Computed values

| compound | symmetry | system | functional | remark | length of the shortest gallium-arsenic bond at the Ga core [angstrom] | maximum Ga–As bond length at the Ga core [angstrom] | minimum Ga-Ga bond length at the Ga core [angstrom] | longest Ga–Ga bond length in the Ga dislocation core [angstrom] |
|---|---|---|---|---|---|---|---|---|
| GaAs | F-43m | Frank partial of vacancy type, Burgers vector 1/3⟨111⟩, line along ⟨110⟩, fault plane (111), core structure: 5/7 ring, with every atom fourfold, dipole array with cores 17 Å apart | r²SCAN | not checked against measurements; the cell has little or no gap, so it may not be converged | 2.37 | 2.69 | 2.53 | 2.57 |